Simulation summary

We ran GFN1-xTB (tight binding) on Si2GeSn (space group P-4m2) (-1.2% biaxial strain in the (001) plane) and found that its lowest q = 0 optical phonon frequency ν_opt (minus sign if imaginary) is 36.30 cm^-1.
We ran LDA on In4P3Sb (space group Amm2) and found that its lowest q = 0 optical phonon frequency ν_opt (minus sign if imaginary) is 34.32 cm^-1.
When Os4 Sb12 Y1 (space group Im-3, #204) is calculated with PET-OMAD-S (machine-learned potential), the lowest q = 0 optical phonon frequency ν_opt (minus sign if imaginary) is -53.07 cm^-1.
When Ag2 Mn1 Sn1 (space group Fm-3m, #225) is calculated with SevenNet-l3i5 (machine-learned potential), the lowest q = 0 optical phonon frequency ν_opt (minus sign if imaginary) is 62.80 cm^-1.
We ran rVV10 on Mg1 Pb1 Se1 Te1 (space group R3m, #160) and found that its lowest q = 0 optical phonon frequency ν_opt (minus sign if imaginary) is 32.56 cm^-1.
We ran MACE-MPA-0 (machine-learned potential) on B3 In1 P4 (space group P-43m, #215) and found that its lowest q = 0 optical phonon frequency ν_opt (minus sign if imaginary) is 133.2 cm^-1.
We ran r2SCAN on B2 RbBr (uniaxial strain ∥ [110]: +0.75%) and found that its lowest q = 0 optical phonon frequency ν_opt (minus sign if imaginary) is 76.25 cm^-1.
When Cs1 Li1 Nb1 O6 Ta1 (space group R3m, #160) is calculated with SevenNet-l3i5+D3(BJ) (machine-learned potential), the lowest q = 0 optical phonon frequency ν_opt (minus sign if imaginary) is 93.25 cm^-1.
When Au3 Cu3 Sn2 (space group Amm2, #38) is calculated with PET-OMat-S (machine-learned potential), the lowest q = 0 optical phonon frequency ν_opt (minus sign if imaginary) is 20.53 cm^-1.
We ran PBE on Ca3 O4 Zn1 (space group P-6m2, #187) and found that its lowest q = 0 optical phonon frequency ν_opt (minus sign if imaginary) is 102.3 cm^-1.
When Ge3C (space group P63mc) is calculated with PET-OMat-S (machine-learned potential), the lowest q = 0 optical phonon frequency ν_opt (minus sign if imaginary) is 55.78 cm^-1.
We ran LDA on As2 Ga1 In1 (space group P3m1, #156) ((11-20) biaxial strain, ε = +1.5%) and found that its lowest q = 0 optical phonon frequency ν_opt (minus sign if imaginary) is 47.57 cm^-1.